Simulation summary

Q: What does r2SCAN on r2SCAN+rVV10 geometries give for a Si atom (in Cl5Si2; bonded to 3 Cl and Si) of the adsorbed product of the step O-H* + Si2Cl6 → O-Si(SiCl3)Cl2* + HCl (SiCl3 = trichlorosilyl) on O/TiN(111) (1 ML in bulk-continuation N sites, 1/3 of the O present as OH) (adsorbate coverage of 1.08 per nm²) (remark: an idealized termination; the product may have lower forms)?
A: The Si Bader charge (ground state) is 2.04 e, the Bader charge of Si with the core hole (hole charge included) is 1.18 e and the ΔN_Bader of the adsorbate (core-hole state minus ground state, overestimates charge transfer) is 0.76.

Q: What does r2SCAN on r2SCAN+rVV10 geometries give for a Si atom (in Cl3Si; bonded to 3 Cl, and to Hf of the surface) of the adsorbed product of the step SiCl3* → SiCl2* + Cl* (earlier: Si2Cl6 dissociates at its bond to SiCl3; SiCl3 = trichlorosilyl) on pristine (-111) facet of m-HfO2 (adsorbate coverage of 0.76 per nm²) (remark: the product may have lower forms)?
A: The Si Bader charge (ground state) is 1.59 e, the Bader charge of Si with the core hole (hole charge included) is 1.30 e and the ΔN_Bader of the adsorbate (core-hole state minus ground state, overestimates charge transfer) is 0.28.

Q: What does r²SCAN give for Si_Ru in a-Ru80P20 (mean value over the sites sampled) (remark: a learned potential made the glass)?
A: The Si Bader charge is 0.63 e, the Bader atomic volume of Si is 10.9 Å^3, the magnetic moment of Si is 0 μB and the distance from Si to its nearest neighbor is 2.43 Å.

Q: What does r2SCAN on r2SCAN+rVV10 geometries give for a Si atom (bonded to C and 3 Cl) of intact adsorbed SiMeCl3 on adsorbate-free Ru(0001) (adsorbate coverage of 0.99 per nm²) (remark: at best metastable, as a reacted form is lower)?
A: The Si Bader charge (ground state) is 2.82 e, the Bader charge of Si with the core hole (hole charge included) is 1.86 e and the ΔN_Bader of the adsorbate (core-hole state minus ground state, overestimates charge transfer) is 0.75.

Task: estimate the r2SCAN on r2SCAN+rVV10 geometries result for a Si atom (in C3H9Si; bonded to 3 C, and to As of the surface) of the adsorbed product of the step SiMe3(NMe2) → SiMe3* + NMe2* on bare InAs(110) (coverage 0.64 per nm²) (remark: the product may have lower forms).
Answer: Si Bader charge (ground state) 2.56 e, Bader charge of Si with the core hole (hole charge included) 1.35 e and ΔN_Bader of the adsorbate (core-hole state minus ground state, overestimates charge transfer) 0.86

Q: What does r2SCAN on r2SCAN+rVV10 geometries give for a Si atom (in Cl2HOSi; bonded to O and 2 Cl, and to O of the surface) of the adsorbed product of the step O-SiCl3* + H2O → O-SiCl2(OH)* + HCl (earlier: SiCl4 binds at O-H and loses Cl as HCl) on amorphous InGaZnO4 with 6.9 OH per nm² (coverage 0.86 per nm²) (remark: one small patch, and a learned potential made the glass; the surface is metastable, as it has a lower form; the product may have lower forms)?
A: The Si Bader charge (ground state) is 3.07 e, the Bader charge of Si with the core hole (hole charge included) is 2.91 e and the ΔN_Bader of the adsorbate (core-hole state minus ground state, overestimates charge transfer) is 0.31.

Task: estimate the r²SCAN result for B on the C site adjacent to Mg on the Si site (B_{C}–Mg_{Si}) in 4H-SiC [P63mc] (4H polytype, charge -1, on the C site with 4 Si at 1.89 Å and the Si site with 4 C at 1.89 to 1.90 Å, atom: Si with 3 C at 1.87 to 1.91 Å and 1 B at 1.92 Å, 1.9 Å from the defect).
Answer: net Bader charge on Si in the ground state 2.61 e and Bader charge difference Δq of Si (defective minus pristine crystal) -0.13 e

Q: What does r2SCAN on r2SCAN+rVV10 geometries give for a Si atom (in C5H14OSbSeSi; bonded to 3 C and Se) of the adsorbed product of the step O-Sb(OEt)2* + Se(SiMe3)2 → O-Sb(OEt)(Se(SiMe3))* + SiMe3(OEt) (earlier: Sb(OEt)3 binds at O-H and loses OEt as EtOH) on silanol-terminated SiO2 (α-cristobalite, (101) face) with 4.9 single ≡Si–OH sites per nm² (adsorbate coverage of 0.61 per nm²) (remark: the product may have lower forms)?
A: The Si Bader charge (ground state) is 2.67 e.